{"compound": "SrGa3Al9O19", "space_group": "P63/mmc", "method": "HSE06 hybrid DFT", "theoretical direct band gap [eV]": 5.32, "theoretical band-gap energy (incl. SOC) [eV]": 5.32}
{"compound": "RhPbTlF6", "space_group": "P-31c", "method": "r2SCAN meta-GGA", "theoretical direct band gap [eV]": 2.29, "theoretical band-gap energy (incl. SOC) [eV]": 2.17}
{"compound": "InCuY2Te4", "space_group": "Cmcm", "method": "HSE06 hybrid DFT", "theoretical direct band gap [eV]": 1.20, "theoretical band-gap energy (incl. SOC) [eV]": 0.73, "theoretical min. direct gap (incl. SOC) [eV]": 1.12}
{"compound": "NaLi2PO4", "space_group": "Pnma", "method": "GW (G0W0@r2SCAN)", "theoretical direct band gap [eV]": 9.19, "QP renormalization factor Z_VBM": 0.82, "Z(CBM)": 0.88}